Calculations on trigonal AlGa₂B₃ [No. 147] with r²SCAN yield a formation energy of 0.13 eV/atom.
With r²SCAN+rVV10, we obtain for tetragonal ScBe₂SmS₅ [No. 115] a formation energy of -1.54 eV/atom.
With r²SCAN, we obtain for orthorhombic PdZrB [No. 47] a density of 8.44 g/cm³, a cohesive energy of 6.22 eV/atom and a states at Fermi level of 0.297 per eV per atom.
With r²SCAN+rVV10, we obtain for Pt3P4 [R-3m] a volume of 16.2 Å³/atom.
Calculations on rhombohedral InScO₃ [No. 148] with r²SCAN yield a density of 5.65 g/cm³, an energy above competing phases of 37 meV/atom and a cohesive energy of 5.81 eV/atom.
Calculations on Sc2Re [Fd-3m] with r²SCAN (remark: the magnetic order is undecided) yield a magnetic moment of 0.04 μB/atom.
With PBEsol+DMFT at 600 K with a fixed double counting, we obtain for MnN [F-43m] (double counting: fixed, bands: pbesol, kelvin: 600) a magnetic ions' share of the states at the poorer edge of the gap by DMFT, taken as 0 if there is no gap or a wide band sets it of 0.00 % and a mean lasting moment of the Mn atoms by DMFT of 2.56 μB.
With r²SCAN, we obtain for cubic RuFeMgSi [No. 216] a shear modulus of 63 GPa and a Young's modulus of 168 GPa.
Calculations on the (101̄1) surface plane of hexagonal Ti₂GeN [No. 194] with r²SCAN yield a surface energy of 1.71 J/m2.
Calculations on hexagonal Al₃Mn₃Li₂B₁₆ [No. 191] with r²SCAN yield a density of 3.61 g/cm³, an energy above competing phases of 60 meV/atom, a cohesive energy of 5.32 eV/atom and a states at Fermi level of 0.19 per eV per atom.
With r²SCAN, we obtain for tetragonal Ni₁₅MgGe₄ [No. 123] a formation energy of -0.20 eV/atom.
Calculations on triclinic Fe₂GeO₅ [No. 2] with r²SCAN+U yield a volume of 11.1 Å³/atom.
Calculations on In2SbSe5 [C2/m] (no spin) with r²SCAN+rVV10 yield a density of 5.90 g/cm³ and a cohesive energy of 3.19 eV/atom.
Calculations on the (101̄0) surface plane of hexagonal BiSc₂Te [No. 194] with r²SCAN yield a work function of 3.88 eV.
Calculations on Ni2Pd6Te [I4/mmm] with r²SCAN yield a formation energy of -0.09 eV/atom.
With HSE06, we obtain for hexagonal LiF [No. 194] a calculated least direct gap of 11.53 eV. As measured, LiF (NaCl structure, Fm-3m) has a band gap of 13.6 eV.
With r²SCAN, we obtain for trigonal Mn₂MgNa₂P₂F₂ [No. 164] a magnetic moment of 0.00 μB/atom.
With r²SCAN, we obtain for tetragonal AlMn₂CuTe₄ [No. 121] a volume of 29.3 Å³/atom.
Calculations on monoclinic HfCoYN₃ [No. 8] with r²SCAN yield a largest atomic moment of 2.10 μB, a magnetisation of 0.00 T and a lead of parallel spins over the best other order of -12 meV per magnetic atom.
With r²SCAN, we obtain for BaCo2NbN3 [Pm] a volume of 14.7 Å³/atom.
With r²SCAN, we obtain for orthorhombic TiGaN [No. 59] (non-spin-polarized) a volume of 12.8 Å³/atom.
With r²SCAN, we obtain for the (10-12) surface of Mn2AlC [P63/mmc] a work function of 4.29 eV.
With r²SCAN, we obtain for cubic NbMgAcBaO₆ [No. 216] a magnetic moment of 0.00 μB/atom.
With r²SCAN+U+rVV10, we obtain for monoclinic Mo₂NiO₇ [No. 5] a magnetic moment of 0.00 μB/atom.
Calculations on CO2 [C2] with HSE06 yield a calculated least direct gap of 6.67 eV.
Calculations on CsKSrSi4 [P213] with r²SCAN yield a formation energy of -0.25 eV/atom.
With r²SCAN, we obtain for hexagonal Os₃Mn [No. 194] a formation energy of 0.04 eV/atom.
With r²SCAN, we obtain for tetragonal TaYBa₂O₆ [No. 87] a volume of 15.1 Å³/atom.
Calculations on monoclinic WV₂O₇ [No. 4] with the learned potential PET-OMATPES, at its own relaxed structure and not DFT's yield a volume in a learned potential, at its own relaxed structure of 10.69 Å³ per atom, a formation energy in a learned potential, at its own relaxed structures of -2.431 eV per atom and an energy above rivals in a learned potential, at its own relaxed structures of 20 meV per atom.
With r²SCAN+rVV10, we obtain for WNi3P4 [P21/m] a formation energy of -0.44 eV/atom.
Calculations on trigonal Hg₂CaF₆ [No. 162] with HSE06 yield a calculated least direct gap of 4.36 eV and a calculated band gap with spin-orbit coupling of 3.83 eV.
Calculations on the (100) surface plane of monoclinic SbO₂F [No. 14] with r²SCAN yield an ionization potential of 9.83 eV.